Simulation summary

La3Th2Ti2N8 in I4/mmm; r²SCAN; bulk modulus B0 156 GPa